Simulation summary

When rhombohedral BiInTe$_2$ (R-3m) (pair: Bi In) is calculated with a learned potential, the lowest two-atom swap energy from a machine-learned potential (MLIP-relaxed cells, no DFT relaxation) is 0.15 eV and the machine-learned potential energy difference, lowest competing ordering minus the given structure, in cells relaxed by that potential and not by DFT (smallest cells, or any size if clearly below that structure) is 2 meV/atom.
We ran the study of doping limits (r2SCAN, against HSE06's band edges) on orthorhombic Ag$_2$CuPS$_4$ (Pmn2$_1$) and found that its VBM-referenced Fermi energy at the hole-doping limit is -0.54 eV and its depth of the n-type pinning level below the bottom of the conduction band is 1.187 eV.
We ran the study of a defect (r2SCAN, against HSE06's band edges) on interstitial Fe in GaAl7O12 (R-3) and found that its defect formation enthalpy at mid-gap E$_F$ under the growth conditions most favourable to the defect is 4.62 eV and its ΔE$_f$ of the interstitial (E$_F$ at mid-gap, μ of the pure element) is 4.62 eV.
When the (0001) Ga2Au2ZrCa surface (P-6m2, hexagonal) is calculated with r2SCAN meta-GGA, the WF is 2.24 eV.
We ran r2SCAN meta-GGA on orthorhombic MoMn$_2$B$_4$ (Immm) and found that its shear modulus is 205 GPa and its Young's modulus E is 488 GPa.
When orthorhombic Ti$_3$Sn$_7$O$_{20}$ (Cmmm) is calculated with HSE06 hybrid DFT, the calculated E$_g$^dir is 3.70 eV and the calculated band gap with SOC is 3.71 eV.
When the neutral V$_{\mathrm{Se}}$ defect in orthorhombic BaYAgSe$_3$ (Cmcm) (Se-rich limit) is calculated with HSE06 hybrid DFT, the E$_f$ is 2.76 eV.
We ran r2SCANh on triclinic Mg$_{24}$Al$_{15}$AsN$_{32}$ (P1) and found that its calculated band gap with SOC is 3.09 eV, its mass per unit volume is 3.20 g cm⁻³ and its E$_{hull}$ (compound itself excluded from the hull) is 138 meV/atom.
When orthorhombic Sc$_7$Si$_2$Te$_2$ (Imm2) is calculated with r2SCAN+rVV10 (remark: the magnetic order is undecided), the total magnetic moment per atom is 0.00 μB/atom.
When the (112) surface of monoclinic CuAl(SO$_4$)$_2$ (C2/m) is calculated with r2SCAN meta-GGA, the surface energy per unit area is 0.40 J/m2.
When monoclinic Pb$_2$SiSe$_4$ (P2$_1$/c) is calculated with r2SCAN meta-GGA, the shear modulus is 9 GPa and the Young's modulus E is 22 GPa.
When interstitial O in hcp Co (P63/mmc) is calculated with r2SCAN meta-GGA, the binding energy of a single interstitial O atom is 0.50 eV, the ΔV on adding one O atom is 12.7 Å^3 and the total magnetic moment of the cell with one extra O atom relative to the pristine cell is 2.73 μB.